At the HSE06 level, K2CaSnO4 (Pbcm, #57) shows a calculated minimum direct band gap of 4.50 eV. According to HSE06, Au2ThBr4Cl2 (P4_2/mnm, #136) has a calculated minimum direct band gap of 2.70 eV.